{"compound": "trigonal Zn3ZrY2 (10-10)", "space_group": "P-3m1, No. 164", "system": "12.6 Å thick layer", "method": "AM05", "remark": "doubtful: it includes the strain energy of another functional's geometry", "specific surface energy [J/m^2]": 1.6}
{"compound": "trigonal AlW2NbN4 (11-20)", "space_group": "P3m1, No. 156", "system": "4.5 Å thick layer", "method": "PBEsol", "specific surface energy [J/m^2]": 1.7}
{"compound": "Mg5SSe4", "space_group": "Immm", "system": "(010) surface, 5.4 Å film", "method": "r²SCAN+D3(BJ)", "remark": "doubtful: it includes the strain energy of another functional's geometry", "specific surface energy [J/m^2]": 0.5}
{"compound": "orthorhombic CdBeSe2 (010)", "space_group": "Pmc2_1, No. 26", "system": "20.9 Å thick layer", "method": "r²SCAN+D3(BJ)", "specific surface energy [J/m^2]": 0.6}
{"compound": "cubic Zn2ZrSc (110)", "space_group": "Fm-3m, No. 225", "system": "7.0 Å thick layer", "method": "PBEsol", "specific surface energy [J/m^2]": 1.6}
{"compound": "tetragonal GaAu2MgBa (100)", "space_group": "I-4m2, No. 119", "system": "8.9 Å thick layer", "method": "PET-MAD-S 1.6 (machine-learned potential)", "specific surface energy [J/m^2]": 0.8}
{"compound": "tetragonal LaMg8 (110)", "space_group": "I4/mmm, No. 139", "system": "6.8 Å thick layer", "method": "HSE06", "remark": "doubtful: it includes the strain energy of another functional's geometry", "specific surface energy [J/m^2]": 0.7}
{"compound": "BaRuP", "space_group": "P4/nmm", "system": "(100) surface, 6.0 Å film", "method": "r²SCAN+rVV10", "remark": "doubtful: it includes the strain energy of another functional's geometry", "specific surface energy [J/m^2]": 1.2}
{"compound": "orthorhombic Nb2CN (100)", "space_group": "Imm2, No. 44", "system": "7.4 Å thick layer", "method": "r2SCAN", "specific surface energy [J/m^2]": 2.9}
{"compound": "tetragonal Al5Sc4Mg (110)", "space_group": "P4/mmm, No. 123", "system": "8.9 Å thick layer", "method": "LDA", "remark": "doubtful: it includes the strain energy of another functional's geometry", "specific surface energy [J/m^2]": 1.3}
{"compound": "monoclinic MoCaBa2O6 (010)", "space_group": "C2/m, No. 12", "system": "5.9 Å thick layer", "method": "SevenNet-l3i5 (machine-learned potential)", "specific surface energy [J/m^2]": 0.8}
{"compound": "monoclinic SnIrTe4 (010)", "space_group": "C2/m, No. 12", "system": "6.1 Å thick layer", "method": "PET-MAD-S 1.6 (machine-learned potential)", "specific surface energy [J/m^2]": 0.6}
{"compound": "trigonal CoRh5 (10-10)", "space_group": "P-3m1, No. 164", "system": "9.2 Å thick layer", "method": "r2SCAN", "specific surface energy [J/m^2]": 2.5}
{"compound": "tetragonal Cu3Au2 (101)", "space_group": "I4/mmm, No. 139", "system": "9.0 Å thick layer", "method": "PET-OMat-S (machine-learned potential)", "specific surface energy [J/m^2]": 1.3, "experimental value": "Cu0.6Au0.4 (alloy): mean surface energy = 0.93 J/m² (1123 K)"}
{"compound": "tetragonal InLa5Se4 (110)", "space_group": "I4/m, No. 87", "system": "13.7 Å thick layer", "method": "BEEF-vdW", "remark": "doubtful: it includes the strain energy of another functional's geometry", "specific surface energy [J/m^2]": 0.7}
{"compound": "orthorhombic Li2SiO3 (110)", "space_group": "Cmc2_1, No. 36", "system": "9.3 Å thick layer", "method": "rigid-ion Morse (force field)", "specific surface energy [J/m^2]": 1.0}